Simulation summary

crystal & case & method & remark & ground-state Bader charge of C [e] & final-state Bader charge of C, including the core-hole charge [e] & gain in QTAIM electron population of the adsorbate due to the core hole (exaggerates the charge transfer) & initial-state C 1s CLS range over like atoms (max − min) [eV] \\
\hline
amorphous SiO$_2$ surface at a coverage of 4.1 Si-CH$_3$ groups per nm² & C atom (in a molecule with no bond to the surface; bonded to 3 H and C; one of 2 alike) of intact adsorbed Hf(MeCp)2Me(OMe), surface coverage 0.69 nm⁻² & r2SCAN on r2SCAN+rVV10 geometries & one small patch, and a learned potential made the glass & -0.02 & -1.12 & 0.03 & 0.14 \\